First-principles data

## orthorhombic GdK2F5 [Pnma]
r2SCAN shifted to the HSE06 gap results
refractive index in the long-wavelength limit: 1.44
ε_inf: 2.09
n(589 nm): 1.45
birefringence in the long-wavelength limit: 0.002
589 nm birefringence: 0.002
Vd: 120

## CsK3S2 [P-4m2]
r2SCAN+rVV10 shifted to the HSE06 gap results
refractive index in the long-wavelength limit: 1.79
ε_inf: 3.22
n(589 nm): 1.87
birefringence in the long-wavelength limit: 0.005
589 nm birefringence: 0.007
Vd: 14

## triclinic MnBr2F8 [P-1]
r2SCAN+rVV10 shifted to the HSE06 gap results
refractive index in the long-wavelength limit: 2.03
ε_inf: 4.12
n(589 nm): 2.23
birefringence in the long-wavelength limit: 0.827
589 nm birefringence: 1.186
direct absorption onset at α = 1 μm⁻¹: 2.74 eV

## tetragonal CoNa2H5 [P4/mmm]
r2SCAN shifted to the HSE06 gap results
refractive index in the long-wavelength limit: 1.77
ε_inf: 3.15
n(589 nm): 1.82
birefringence in the long-wavelength limit: 0.021
589 nm birefringence: 0.023
Vd: 20

## rhombohedral InNa2SbCl6 [R3]
r2SCAN shifted to the HSE06 gap+SOC results
refractive index in the long-wavelength limit: 1.97
ε_inf: 3.90
n(589 nm): 2.08
birefringence in the long-wavelength limit: 0.005
589 nm birefringence: 0.005
Vd: 11

## Na3Ni3IO8 [R-3m]
r2SCAN+U shifted to the HSE06 gap results
refractive index in the long-wavelength limit: 1.83
ε_inf: 3.35
n(589 nm): 1.87
birefringence in the long-wavelength limit: 0.100
589 nm birefringence: 0.116
direct absorption onset at α = 1 μm⁻¹: 3.36 eV

## monoclinic Au2Rb4BrCl [P2/m]
r2SCAN+rVV10 shifted to the HSE06 gap results
refractive index in the long-wavelength limit: 1.87
ε_inf: 3.50
n(589 nm): 1.97
birefringence in the long-wavelength limit: 0.031
589 nm birefringence: 0.061
Vd: 11

## orthorhombic CuCaLi3N2 [Imma]
r2SCAN shifted to the HSE06 gap results
refractive index in the long-wavelength limit: 2.58
ε_inf: 6.68
n(589 nm): 2.52
birefringence in the long-wavelength limit: 0.709
589 nm birefringence: 0.010
direct absorption onset at α = 1 μm⁻¹: 1.33 eV

## AgSc(SeO3)2 [Pnma]
r2SCAN shifted to the HSE06 gap results
refractive index in the long-wavelength limit: 1.91
ε_inf: 3.63
n(589 nm): 1.94
birefringence in the long-wavelength limit: 0.103
589 nm birefringence: 0.112
Vd: 36

## rhombohedral NpCe3Sr3N8 [R-3m]
r2SCAN shifted to the HSE06 gap results
refractive index in the long-wavelength limit: 2.55
ε_inf: 6.48
n(589 nm): 2.75
birefringence in the long-wavelength limit: 0.320
589 nm birefringence: 0.416
direct absorption onset at α = 1 μm⁻¹: 2.43 eV

## orthorhombic MnMgO2 [Pmmn]
r2SCAN+U shifted to the HSE06 gap results
refractive index in the long-wavelength limit: 1.89
ε_inf: 3.58
n(589 nm): 1.92
birefringence in the long-wavelength limit: 0.037
589 nm birefringence: 0.042
Vd: 37

## monoclinic Bi3YTe6 [P21/m]
r2SCAN+rVV10 shifted to the HSE06 gap results
refractive index in the long-wavelength limit: 4.09
ε_inf: 16.7
n(589 nm): 5.56
birefringence in the long-wavelength limit: 0.326
589 nm birefringence: 1.175
direct absorption onset at α = 1 μm⁻¹: 1.18 eV

## monoclinic BiAc2Tl3S6 [C2/m]
r2SCAN+rVV10 shifted to the HSE06 gap results
refractive index in the long-wavelength limit: 2.77
ε_inf: 7.65
n(589 nm): 3.10
birefringence in the long-wavelength limit: 0.013
589 nm birefringence: 0.050
direct absorption onset at α = 1 μm⁻¹: 2.62 eV

## Tl2SnGeCl6 [Cm]
r2SCAN+rVV10 shifted to the HSE06 gap results
refractive index in the long-wavelength limit: 2.04
ε_inf: 4.18
n(589 nm): 2.13
birefringence in the long-wavelength limit: 0.053
589 nm birefringence: 0.062
Vd: 15

## Cs2Mn(SeO4)2·6H2O Tutton's salt
r2SCAN+U shifted to the HSE06 gap results
refractive index in the long-wavelength limit: 1.56
ε_inf: 2.42
n(589 nm): 1.57
birefringence in the long-wavelength limit: 0.010
589 nm birefringence: 0.011
Vd: 60
observed: size of the birefringence 0.0088 (monoclinic Tutton's salt, single crystal, at 589 nm)

## orthorhombic TaLaSr2N4 [Pmn21]
r2SCAN shifted to the HSE06 gap results
refractive index in the long-wavelength limit: 2.30
ε_inf: 5.29
n(589 nm): 2.42
birefringence in the long-wavelength limit: 0.057
589 nm birefringence: 0.085
Vd: 14

## MgCl2·10H2O [C2/m]
r2SCAN+rVV10 shifted to the HSE06 gap results
refractive index in the long-wavelength limit: 1.53
ε_inf: 2.34
n(589 nm): 1.54
birefringence in the long-wavelength limit: 0.032
589 nm birefringence: 0.033
Vd: 64

## orthorhombic CoSr2RbO4 [Cmcm]
r2SCAN+U shifted to the HSE06 gap results
refractive index in the long-wavelength limit: 1.83
ε_inf: 3.36
n(589 nm): 1.89
birefringence in the long-wavelength limit: 0.113
589 nm birefringence: 0.140
Vd: 19

## trigonal CdS2O6F2 [P-3]
r2SCAN+rVV10 shifted to the HSE06 gap results
refractive index in the long-wavelength limit: 1.54
ε_inf: 2.37
n(589 nm): 1.55
birefringence in the long-wavelength limit: 0.056
589 nm birefringence: 0.059
Vd: 80

## RbNaOs2O8 [C2/m]
r2SCAN shifted to the HSE06 gap results
refractive index in the long-wavelength limit: 1.84
ε_inf: 3.39
n(589 nm): 1.69
birefringence in the long-wavelength limit: 0.036
589 nm birefringence: 0.346
direct absorption onset at α = 1 μm⁻¹: 1.54 eV

## BaMg5Sb4 [P-3m1]
r2SCAN+rVV10 shifted to the HSE06 gap results
refractive index in the long-wavelength limit: 3.19
ε_inf: 10.2
n(589 nm): 4.00
birefringence in the long-wavelength limit: 0.126
589 nm birefringence: 0.339
direct absorption onset at α = 1 μm⁻¹: 1.79 eV

## rhombohedral InYSe3 [R3m]
r2SCAN+rVV10 shifted to the HSE06 gap results
refractive index in the long-wavelength limit: 2.63
ε_inf: 6.91
n(589 nm): 2.90
birefringence in the long-wavelength limit: 0.098
589 nm birefringence: 0.194
direct absorption onset at α = 1 μm⁻¹: 1.66 eV

## monoclinic CrLaSbO6 [Cc]
r2SCAN+U shifted to the HSE06 gap results
refractive index in the long-wavelength limit: 2.02
ε_inf: 4.09
n(589 nm): 2.09
birefringence in the long-wavelength limit: 0.085
589 nm birefringence: 0.105
Vd: 16

## Cd(SH)Cl [Pmn21]
r2SCAN shifted to the HSE06 gap results
refractive index in the long-wavelength limit: 2.02
ε_inf: 4.07
n(589 nm): 2.08
birefringence in the long-wavelength limit: 0.018
589 nm birefringence: 0.025
Vd: 20